PBEsol run on Ti2Rh in I4/mmm, Sb-for-Ti substitution, with 10% antimony finished: density of states within about 0.4 eV of the Fermi level = 0.695 states/eV per atom
HSE06 run on NpS2 in P4/nmm, (001) surface, 7.5 Å thin film finished: density of states within about 0.2 eV of the Fermi level = 0.330 states/eV per atom, spin polarisation near the Fermi level = 59.35 %, largest spin moment on one atom = 3.522 μB
r2SCAN run on TiIrSi in P31m, W-for-Ti substitution, site fraction 1/9 finished: substitution energy = 2.26 eV
r2SCAN+D3(BJ)-ATM run on Sc2CuGa2 in C2/m, neutral Cu vacancy, 30-atom simulation cell finished: density of states within about 0.4 eV of the Fermi level = 0.632 states/eV per atom